* interstitial H in amorphous InGaZnO4 (cooled at 3 K/ps), mean over sites: HSE06 (relaxed in HSE06) + transition-state theory with r²SCAN prefactors (remark: a learned potential made the glass; not checked against measurements; in r2SCAN it would probably ionise first at some sites) log10 of the hop rate (s⁻¹) for the lowest-barrier H jump between metal atoms, charge state -1, 100 °C 3.7, log10 of the hop rate (s⁻¹) for the lowest-barrier H jump between metal atoms, charge state -1, 250 °C 6.4, log10 of the hop rate (s⁻¹) for the lowest-barrier H jump between metal atoms, charge state -1, 400 °C 7.8
* HF on GaN(0001) with 75% of top Ga sites capped by OH and 25% by H<sub>2</sub>O, molecularly adsorbed at 0.95 per nm²: r²SCAN+rVV10 (remark: not checked against measurements; the slab has an unscreened polarization field; the surface is metastable, as it has a lower form) adsorption energy, negative when adsorption is favourable -0.96 eV
* bixbyite In2O3 in Ia-3, Be on In's site, on the In site with 6 O neighbours at a mean 2.19 Å, net spin 2 μB at charge +1 and 1 μB at charge 0: DD-r²SCAN (remark: the same atoms are lower as another defect; such barriers missed their lab check, and real ones can be far lower) non-radiative electron-capture barrier by Marcus theory, starting from charge state +1 0.18 eV
* Si-site C complexed with H in the vicinity of the interface between SiO<sub>2</sub> and basal-plane 4H-SiC, 3.2 Å from the SiO<sub>2</sub>/4H-SiC(0001) Si-face interface (interface 1), on the 4H-SiC side: DFT-r2SCAN (remark: one site in one model; the passivant doesn't stay bonded at the defect; not checked against measurements) binding energy (positive if bound) relative to interstitial H 7.0 Å into the 4H-SiC (Fermi level at the VBM of 4H-SiC) 2.05 eV, binding energy (positive if bound) relative to interstitial H 7.0 Å into the 4H-SiC (Fermi level at mid-gap of 4H-SiC) 2.26 eV